Computed values

fully strained Si on Si$_{0.75}$Ge$_{0.25}$(001), Si atom (bonded to 4 Si at 2.36 to 2.37 Å; 2.5 Å from the defect's centre; 0.7 Å into the Si from the interface) at interstitial H (charge -1; 1.9 Å into the Si from the interface) in a stack
functional: PBEsol ΔSCF on HSE06 geometries
remark: atoms' shifts narrowly missed their lab check; one small model of the interface; the frozen core made Si's shifts 12% too large in test molecules
Si 2p binding energy shift with respect to the same atom without the defect: -0.30 eV
Si 2p ΔBE, initial-state part (with defect minus without, same atom): -0.30 eV
final-state contribution to the Si 2p core-level shift relative to the same atom without the defect: 0.00 eV

product complex of the gas-phase ligand exchange Co(tmeda)Cl2 + SiH2I2 → Co(tmeda)ClI + SiH2ClI, quartet; tmeda: tetramethylethylenediamine
functional: ωB97M-V//ωB97X-D3(BJ)
remark: not checked against measurements
ΔH(298 K) relative to separated reactants: -55.1 kJ/mol

tetragonal germanium(IV) oxide, pair made of a N dopant on an O site and an O vacancy, charge 0, spin 1/2, about C2v symmetry, nucleus: Ge with 6 O at 1.87 to 1.92 Å, 5.33 Å from the atom with the most spin, mean of 4 alike
functional: r2SCAN on HSE06 geometries
remark: this charge is never the stable one
C$_Q$(⁷³Ge): 17.5 MHz
spin density integrated over the atom's Voronoi cell: 0.003 electrons

ZrO$_2$ (zirconium(IV) oxide) (No. 137), (100)-oriented surface, tetragonal structure, 18.0 Å slab, relaxed in the 1×1 cell, cut between atomic planes 1.80 Å apart, with Zr and O outermost on both sides, for the O atom 0.06 Å below the outermost atom
functional: r2SCAN meta-GGA
remark: may depend on the slab's thickness
outward displacement from the ideal bulk position: 0.11 Å
lateral atomic relaxation from the bulk-truncated position: 1.02 Å
QTAIM atomic charge: -1.32 e
shortest O-Zr interatomic distance: 2.032 Å

interstitial H near SiO$_2$ on polar Al$_{0.25}$Ga$_{0.75}$N faces, 2.4 Å into the amorphous SiO2 from interface 1, the metal face, (0001), of Al0.25Ga0.75N against SiO2, bonded to 1 O at charge +1, bonded to 1 Al + 1 Si at charge -1, Fermi level at the VBM of Al0.25Ga0.75N, against H2 molecules
functional: HSE06 hybrid DFT
remark: one site in one model; its depth differs with its charge; not checked against measurements
E$_{form}$(q = -1): 2.99 eV

silanol-terminated SiO$_2$ (α-cristobalite, (101) face) with 4.9 single ≡Si–OH sites per nm², surface O atom (bonded to Si, and to Sb of the adsorbate; 0.4 Å below the adsorbate-free surface's top heavy atom) beside the adsorbed product of the step O-Sb(OEt)2* + Te(SiMe3)2 → O-Sb(OEt)(Te(SiMe3))* + SiMe3(OEt) (earlier: Sb(OEt)3 binds at O-H and loses OEt as EtOH), θ = 0.61 nm⁻²
functional: HSE06 ΔSCF on r2SCAN+rVV10 geometries
remark: its lab check passed, but had no case like this; the product may have lower forms; less sure, as electrons probably drifted into a level that the hole pulls down
O 1s BE (vs. E$_{vac}$ of the adsorbate-free surface, one-point calibration to experiment): 536.71 eV
O 1s BE shift from the substrate signal: -1.24 eV

the gas-phase protolysis MoO(OH)3Cl + H2O → MoO(OH)4 + HCl
functional: r2SCAN-D4//ωB97X-D3(BJ)
remark: the same calculation in ωB97M-V missed its lab check on activation energies; the saddle lies below the separated products
enthalpic barrier at 298 K from infinitely separated reactants along the singlet reaction path: -10.1 kJ/mol

monoclinic hafnium(IV) oxide, pair made of a C dopant on an O site and Cu at an interstitial site, charge 0, spin 1/2, on the O site with 4 Hf at a mean 2.20 Å, about C1 symmetry, nucleus: C with 1 Cu at 1.87 Å and 4 Hf at 2.20 to 2.33 Å, part of the defect and with the most spin
functional: r2SCAN on HSE06 geometries
remark: in a test radical the isotropic part was over 25% off the all-electron value
isotropic HFCC for ¹³C: 85.2 MHz
¹³C anisotropic hyperfine parameter b (A∥ = a + 2b): 54.2 MHz

N$_2$H$_4$* → 2 NH$_2$* on CO-precovered Mo(321) (9.0 CO/nm²), supercell area of 1.11 nm²
functional: harmonic transition-state theory on RPBE//rev-vdW-DF2
remark: the layer rearranges into a lower form than its reference; the layer has a lower arrangement that the search missed; counts from the reactant's rearranged layer; the search may have missed a lower arrangement of the layer
lg(k$_{fwd}$/s⁻¹) at 200 °C: 10.1
lg(k$_{fwd}$/s⁻¹) at 300 °C: 10.7
lg(k$_{fwd}$/s⁻¹) at 400 °C: 11.2

diamond-cubic germanium (No. 227), pair made of substitutional Al and substitutional S, total spin moment of 0 μB in the +1 charge state and 1 μB in the 0 charge state
functional: DD-r2SCAN
remark: depends on the cell's size
E(+1/0) - E$_{VBM}$: 0.44 eV
E$_{CBM}$ - E(+1/0): 0.26 eV

vacancy-compensated Mg-doped Hf$_{0.25}$Zr$_{0.75}$O$_2$ (monoclinic, P21/c) with 6.25% Mg on cation sites and 3.12% vacancies on O sites, relaxed lattice parameters and positions (zero stress), one Zr$_{23}$Hf$_7$Mg$_2$O$_{62}$ SQS, no configurational averaging
functional: HSE06 hybrid DFT
remark: not checked against measurements
calculated energy gap (counting any defect levels): 5.21 eV

sapphire (aluminum(III) oxide), pair made of an Y dopant on an Al site and interstitial O, charge +2, spin 1, about C1 symmetry, nucleus: O with 1 O at 1.38 Å and 3 Al at 1.88 to 2.04 Å, 5.26 Å from the atom with the most spin
functional: r2SCAN on HSE06 geometries
remark: in a test radical the isotropic part was over 25% off the all-electron value
isotropic ¹⁷O HFCC: -4.62 MHz
anisotropic ¹⁷O hyperfine coupling constant b (A∥ = a + 2b): -6.63 MHz

In-Ga-Zn oxide (amorphous, 1:2:1 metal atomic ratio), Ga atom (bonded to 4 O; 3.77 Å from the defect) at an O vacancy (charge 0; the missing O was bonded to 2 In and 1 Ga; nearest metals Zn at 1.5 Å, Ga at 1.8 Å, In at 2.2 Å, In at 2.4 Å and In at 3.7 Å)
functional: LAK on r2SCAN geometries
remark: such values missed their lab check; a learned potential made the glass; the sign means little, as η is near 1
⁷¹Ga QCC (C_Q): -10.8 MHz

thermal ALD Cu from the aminoalkoxide Cu(dmap)2 with subsequent H$_2$O$_2$ exposures on Cu(111), doses: 10 Pa for 2 s then 100 Pa for 10 s, with 5 s purges, dmap: 1-dimethylamino-2-propoxide
functional: a mean-field microkinetic model on RPBE//rev-vdW-DF2 (worse than guessing on published processes)
remark: this model missed its lab check; deposition by the precursor itself is probably false at low temperatures; the precursor already loosens a ligand as it lands; the model has no sink for the precursor's carbon, so any that stays limits growth; saturation is unsure, as dense layers rebuild the surface; no growth of Cu, with solid Cu2O favoured; that may be false, as this functional puts deposition too far uphill
net Cu gain per ALD cycle at a substrate temperature of 200 °C: 0.00 atoms/nm²
net Cu gain per ALD cycle at a substrate temperature of 300 °C: 0.00 atoms/nm²

gaseous In(OH)3, name: trihydroxoindium
functional: binary-encounter-Bethe (BEB) theory on G0W0 levels//ωB97X-D3(BJ)
remark: not checked against measurements
total electron-impact ionization cross section at 12 eV: 0.0858 Å²
total electron-impact ionization cross section at 15 eV: 1.08 Å²
total electron-impact ionization cross section at 20 eV: 3.01 Å²
total electron-impact ionization cross section at 30 eV: 5.90 Å²
total electron-impact ionization cross section at 50 eV: 9.00 Å²
total electron-impact ionization cross section at 70 eV: 10.1 Å²

Si$_2$Cl$_6$* → SiCl$_2$SiCl$_3$* + Cl* over Si-terminated CoSi$_2$(111) in the presence of 0.7 iPr-DAD per nm², 1.49 nm² cell, iPr-dad: 1,4-diisopropyl-1,4-diazabutadiene
functional: rev-vdW-DF2
remark: this method missed its lab check on clean surfaces' barriers
E$_a$ from the adsorbed reactant: 0.88 eV
apparent activation energy relative to the gas-phase reactant: 0.19 eV